Computed values

## bare Si(100), with buckled dimers (p(2×2)), band of the antisymmetric deformation of CH3 bonded to C (mixed with the antisymmetric deformation of CH3 bonded to N; scissor of CH2 bonded to C and N; 8 modes per cell) at the reacting site after the step Hf(NEtMe)4 → Hf(NEtMe)3* + NEtMe*, 1.2 nm² cell
r²SCAN+rVV10 results
remark: the product may have lower forms
lower end of the band's harmonic frequency range: 1446 1/cm
maximum harmonic wavenumber among the band's modes: 1494 1/cm

## hydroxylated α-Al<sub>2</sub>O<sub>3</sub>(0001) (15.3 bridging OH/nm²), band of the rock of CH3 bonded to C (the lower in wavenumber of 2 such; 2 modes per cell) at the reacting site after the step O-H* + Hf(MeCp)2Me(OMe) → O-Hf(MeCp)2(OMe)* + CH4, computational cell 1.4 nm² in area
r²SCAN+rVV10 results
remark: such values missed their lab check in r2SCAN+rVV10; the product may have lower forms
lower end of the band's harmonic frequency range: 985 1/cm
maximum harmonic wavenumber among the band's modes: 991 1/cm

## H/Ge(110) (H-capped everywhere but the reacting site), band of the bend of GeH bonded to three Ge (4 modes per cell) at the reacting site after the step SiH2Cl2(g) → SiHCl2* + H* (at two bonded surface atoms (bare Ge and bare Ge)), computational cell 1.4 nm² in area
r²SCAN+rVV10 results
remark: the product may have lower forms
lower end of the band's harmonic frequency range: 563 1/cm
maximum harmonic wavenumber among the band's modes: 586 1/cm

## a-SiO<sub>2</sub> terminated by OH at an areal density of 4.1 nm⁻², band of the O-H stretch of OH bonded to Si (2 modes per cell) at the reacting site before the step O-H* + SiMe2(NMe2)2 → O-SiMe(NMe2)2* + CH4, computational cell 1.5 nm² in area
r²SCAN+rVV10 results
remark: such values missed their lab check in r2SCAN+rVV10; one small patch, and a learned potential made the glass
lower end of the band's harmonic frequency range: 3831 1/cm
maximum harmonic wavenumber among the band's modes: 3861 1/cm
harmonic frequency ω seen with the IR field perpendicular to the surface plane: 3859 1/cm
harmonic IR band position for light polarized parallel to the surface: 3835 1/cm

## β-Si3N4(0001) with 6.0 NH2 and 6.0 NH per nm², band of the scissor of NH2 bonded to Si (2 modes per cell) at the reacting site after the step N-H* + HfCp(NMe2)3 → N-Hf(C5H5)(NMe2)2* + HNMe2, 1.5 nm² cell
r²SCAN+rVV10 results
remark: such values missed their lab check in r2SCAN+rVV10; the product may have lower forms
lower end of the band's harmonic frequency range: 1529 1/cm
maximum harmonic wavenumber among the band's modes: 1547 1/cm

## H-passivated 4H-SiC(0001) with one H per top-layer Si atom, band of the antisymmetric deformation of CH3 bonded to Si (6 modes per cell) at the reacting site after the step Si-H* + SiMe3(NMe2) → Si-SiMe3* + HNMe2, computational cell 1.0 nm² in area
r²SCAN+rVV10 results
remark: the product may have lower forms
lower end of the band's harmonic frequency range: 1434 1/cm
maximum harmonic wavenumber among the band's modes: 1463 1/cm

## (0001) surface of AlN with three quarters of the outermost aluminum atoms bonded to NH<sub>2</sub> and the remainder to NH<sub>3</sub>, band of the rock of NH3 bonded to Al (6 modes per cell), computational cell 1.0 nm² in area
r²SCAN+rVV10 results
remark: the slab has an unscreened polarization field
lower end of the band's harmonic frequency range: 870 1/cm
maximum harmonic wavenumber among the band's modes: 935 1/cm

## Ru(0001) (clean), band of the bend of CH bonded to two C and Ru (the 6th highest in wavenumber of 7 such; 2 modes per cell) at the reacting site after the step aniline → NHPh* + H* (aniline dissociates at a bond to H), computational cell 1.0 nm² in area
r²SCAN+rVV10 results
remark: such values missed their lab check in r2SCAN+rVV10; the product may have lower forms
lower end of the band's harmonic frequency range: 872 1/cm
maximum harmonic wavenumber among the band's modes: 885 1/cm